First-principles data

1. tetragonal CoGa₂Ge (P4₂/mnm): r²SCAN average energy of the filled Co d states -2.45 eV
2. Co2Ge3S3 (R-3): r²SCAN average energy of the filled Co d states -2.44 eV